Computed values

rhombohedral cesium trichlorogermanate (No. 160); r2SCAN+rVV10; energy of formation: -1.6 eV per atom